formula & symmetry & functional & energy of mixing from HfTeF2 and HfTeH2 in the P4/mmm structure [meV/atom] \\
\hline
orthorhombic Hf$_2$Te$_2$HF$_3$ & Fmmm & DFT (PBEsol) & 8.833 \\